Calculated properties

GGA-PBEsol run on Ca2CuN2 (No. 139), neutral Ca_i center, supercell size: 25 atoms (remark: doubtful: the average over energy may be far from the value at the Fermi level itself, and can even change the other way) finished: density of states within about 0.4 eV of the Fermi energy = 0.549 states/eV per atom
GGA-PBEsol run on SrCuO2 (Cmcm), Re substituting for Cu, 1 in 8 finished: density of states within about 0.4 eV of the Fermi energy = 0.232 states/eV per atom, degree of spin polarisation around E_F = 23.24 %, total spin magnetic moment of the cell = 1.691 μ_B, maximum site-projected spin moment = 0.476 μ_B
GGA-PBEsol run on Zr8N2O3 (C2/m) finished: density of states within about 0.4 eV of the Fermi energy = 0.466 states/eV per atom, Hill shear modulus = 102.6 GPa, Hill Young's modulus E_H = 260.4 GPa, ν_H = 0.269, longitudinal wave velocity of the polycrystalline aggregate = 6.757 km s⁻¹, aggregate shear-wave velocity V_S = 3.796 km s⁻¹
r2SCAN meta-GGA run on MnNiZn6 (No. 123) finished: density of states within about 0.4 eV of the Fermi energy = 0.326 states/eV per atom, degree of spin polarisation around E_F = -8.08 %, maximum site-projected spin moment = 3.606 μ_B
GGA-PBEsol run on Zr3Co8Zn (No. 8), neutral Co_Zr center (next to 12 Co and 4 Zr), supercell size: 36 atoms (remark: doubtful: it relaxed to a cell whose proportions differ from the given one's by over 8%) finished: density of states within about 0.4 eV of the Fermi energy = 1.270 states/eV per atom, degree of spin polarisation around E_F = -43.04 %, total spin magnetic moment of the cell = 19.12 μ_B, maximum site-projected spin moment = 1.476 μ_B
r2SCAN+rVV10 run on HfTaFe4 (No. 216) finished: density of states within about 0.4 eV of the Fermi energy = 0.680 states/eV per atom, degree of spin polarisation around E_F = 0.73 %, maximum site-projected spin moment = 2.365 μ_B
GGA-PBEsol run on Zr6AuSn2 (No. 157), neutral Sn_i center, supercell size: 27 atoms finished: density of states within about 0.4 eV of the Fermi energy = 0.793 states/eV per atom
OFR2 run on Sn2ZrTiS4Se4 (P-1) finished: density of states within about 0.4 eV of the Fermi energy = 0.211 states/eV per atom
GGA-PBEsol run on YWO4 (No. 65), neutral W_Y center, supercell size: 24 atoms finished: density of states within about 0.4 eV of the Fermi energy = 0.435 states/eV per atom
HSE06 hybrid DFT run on TaN (P-62m), Lu substituting for Ta (6-fold site), 1 in 18 finished: density of states within about 0.4 eV of the Fermi energy = 0.102 states/eV per atom
r2SCAN meta-GGA run on CaGa2Sn (Pnma), Mg substituting for Sn, 1 in 8 finished: density of states within about 0.4 eV of the Fermi energy = 0.240 states/eV per atom
BEEF-vdW run on manganese distannide (No. 140), Ta_Mn center, 1/8 substitution finished: density of states within about 0.4 eV of the Fermi energy = 0.677 states/eV per atom, degree of spin polarisation around E_F = -19.02 %, total spin magnetic moment of the cell = 17.88 μ_B, maximum site-projected spin moment = 2.887 μ_B
r2SCAN+SOC run on Ta3NbC4 (R-3m), N substituting for C (site 4 of 5), 12.5% N finished: density of states within about 0.4 eV of the Fermi energy = 0.323 states/eV per atom
r2SCAN meta-GGA run on L10 AuCu, Ge_Au center, 1/16 substitution finished: density of states within about 0.4 eV of the Fermi energy = 0.283 states/eV per atom
HISS run on BaZnGa (No. 194), Cs_Ba center, 1/8 substitution finished: density of states within about 0.4 eV of the Fermi energy = 0.693 states/eV per atom
r2SCAN+rVV10 run on ScCu2Si (Cmcm) finished: density of states within about 0.4 eV of the Fermi energy = 0.410 states/eV per atom